Simulation summary

compound & symmetry & system & method & result \\
\hline
Rb2PbCd2Se4 & C2/m & +1% uniaxial strain along [010] & DFT (PBEsol) & static dielectric constant ε$_0$ 21.1 \\
Mo3In & P4/mmm & - & r2SCAN+SOC & cell volume per atom 17.0 Å³ per atom \\
orthorhombic BeSiN$_2$ & - & ε$_{biax}$ = -1.6% in the (001) plane & BLYP & theoretical minimum direct band gap 5.524 eV \\
tetragonal PoGa$_2$S$_4$ & #87 & ε$_{biax}$ = +1.2% in the (001) plane & DFT (r2SCAN) & unit-cell parameter a 7.613 Å; lattice parameter c 6.141 Å; ρ 4.447 g/cm³; mean distance to the closest neighbouring atom 2.366 Å; shortest S–neighbor distance in the first coordination shell 2.298 Å; maximum first-shell bond length around sulfur 2.298 Å \\
tetragonal AgCd$_2$GaSe$_4$ & #121 & - & PET-OMAD-S (machine-learned potential) & isotropic shear modulus μ (Hill approximation) 17.24 GPa; VRH-averaged elastic modulus E 46.69 GPa; elastic tensor component C$_{11}$ 68.53 GPa; elastic tensor component C$_{12}$ 47.10 GPa; elastic tensor component C$_{13}$ 46.18 GPa; elastic tensor component C$_{33}$ 64.02 GPa \\
Ba2Cu2HfSeS4 & C2/m & - & MACE-MPA-0 (machine-learned potential) & cell volume per atom 23.8 Å³ per atom \\
tetragonal LuAu$_2$Si$_2$ & #139 & - & DFT-LDA & DOS within ~0.2 eV of E$_F$ 0.228 states/eV per atom \\
RbSnAlF6 & P1 & - & HSE06+BSE & binding energy of the lowest Q = 0 exciton 1.458 eV; excitation energy of the lowest-lying bright excitonic state 4.672 eV; refractive index n at 589 nm with electron-hole interaction 1.728 \\
rhombohedral Ga$_3$AlN$_3$P & #160 & ε$_{biax}$ = +2% in the (0001) plane & WC & theoretical minimum direct band gap 0.358 eV \\
monoclinic AuInTe$_4$ & #12 & ε$_{biax}$ = +1.5% in the (001) plane & PET-OMat-S (machine-learned potential) & lowest Γ-point phonon frequency excluding acoustic modes (imaginary reported as negative) 36.59 cm^-1 \\
monoclinic Cs$_2$Cd$_2$SPo$_2$ & #12 & +3% strain along [001], no Poisson relaxation & DFT (r2SCAN) & elastic strain energy 2.404 meV atom⁻¹; uniaxial stress σ (positive in tension) 0.615 GPa \\
MgAl2O4 spinel & Fd-3m & - & mTASK & theoretical minimum direct band gap 8.344 eV \\